Simulation summary

InGaZnO4 (R3m) with Pb on 11.1% of the Ga sites (1.4×10²¹ cm⁻³), crystal with Ga and Zn in separate layers, periodic array of neutral dopants, at the undoped r2SCAN lattice, no spin-orbit coupling | TASK on r²SCAN geometries (remark: not checked against measurements) | theoretical bandgap of the undoped material 2.671 eV | theoretical gap between occupied and unoccupied bands of the doped supercell at the sampled k-points 0.203 eV
R3m InGaZnO₄ with 11.1% of the Zn atoms replaced by La (1.4×10²¹ cm⁻³), crystal with Ga and Zn in separate layers, periodic array of neutral dopants, at the undoped r2SCAN lattice, no spin-orbit coupling | HSE06 on r²SCAN geometries (remark: this method missed its lab check) | optical effective mass along the c axis (undoped host, rigid bands, same electron concentration) 0.534 m₀ | optical effective mass perpendicular to the c axis (undoped host, rigid bands, same electron concentration) 0.424 m₀
reaction Si2Cl6* → SiCl2SiCl3* + Cl* on Si-terminated IrSi(011) (axes b < a < c) precovered with 3.8 PF3 per nm², 1.57 nm² cell | rev-vdW-DF2 (remark: the saddle has no imaginary mode on a rigid slab; the saddle is mainly another motion than the bond's breaking) | length of the breaking Si-Cl bond in the transition state 3.09 Å | net adsorbate charge at the transition state from Bader analysis -0.69 e | zero-point energy correction to the forward activation energy -0.03 eV
product complex of the gas-phase silylation Mo(CH2CHCH2)Cp(CO)2 + SiHCl3 → Mo(SiCl3)Cp(CO)2 + CH3CHCH2, singlet | PW6B95-D3(BJ)//ωB97X-D3(BJ) (remark: not checked against measurements) | H(298 K) − ΣH(free reactants, 298 K) -56.8 kJ/mol